{"compound": "PtCuSb", "space_group": "F-43m, no. 216", "system": "neutral Pt vacancy defect (VPt), 24-atom supercell", "method": "r2SCAN", "density of states within about 0.4 eV of the Fermi level [states/eV per atom]": 0.470}
{"compound": "Mg3La3Pt2Pd", "space_group": "P-62m", "system": "(10-10) surface, 13.2 Å film", "method": "r2SCAN+SOC", "surface energy [J/m2]": 1.05}
{"compound": "(100)-oriented Cr3NAs surface", "space_group": "I4/mcm, no. 140", "system": "slab thickness = 7.9 Å", "method": "r2SCAN", "remark": "doubtful: the cells may be in different spin or electronic states, so their differences needn't come from the stated change", "density of states within about 0.2 eV of the Fermi level [states/eV per atom]": 0.386, "spin polarisation near the Fermi level [%]": 46.65, "largest spin moment on one atom [μB]": 2.744}
{"compound": "AlGa7Te3Se5", "space_group": "P3m1, no. 156", "system": "Se-site Br (BrSe) (site 2 of 5), site fraction 1/15", "method": "rVV10", "substitution energy [eV]": 1.00}
{"compound": "(100)-oriented Bi2KRbO4 surface", "space_group": "C2, no. 5", "system": "slab thickness = 16.3 Å", "method": "HISS+SOC", "electron affinity [eV]": 2.74}
{"compound": "GaIn3Zn2Mg12", "space_group": "P-6, no. 174", "method": "PBEsol", "volume [Å³/atom]": 20.8}
{"compound": "Pd2PtGe4", "space_group": "R-3m, no. 166", "system": "Pt-site Au (AuPt), site fraction 1/4", "method": "r2SCAN", "lattice constant a [Å]": 3.968, "lattice constant c [Å]": 27.21, "mean distance from the doped site to its 8 nearest neighbours [Å]": 2.693, "change in volume per atom [%]": 0.968}
{"compound": "SnPtHf6", "space_group": "Pm-3, no. 200", "method": "PBEsol", "density of states within about 0.4 eV of the Fermi level [states/eV per atom]": 0.933}